Simulation summary

compound & symmetry & functional & result \\
\hline
Cu$_{5}$Au$_{4}$ & P$\bar{1}$, no. 2 & r2SCAN & volume 14.3 Å³ per atom \\
SrCa$_{3}$Zn & P2$_{1}$/m, no. 11 & r2SCAN & Ca–Zn nearest-neighbor distance 3.06 Å; Sr–Zn nearest-neighbor distance 3.36 Å \\
C$_{3}$H$_{8}$N$_{2}$O$_{6}$Zn & P2$_{1}$2$_{1}$2$_{1}$, no. 19 & HSE06 & calculated band gap E$_{g}$ 6.32 eV \\
SbCl$_{5}$ & P6$_{3}$/mmc, no. 194 & HSE06 & calculated band gap E$_{g}$ 2.85 eV \\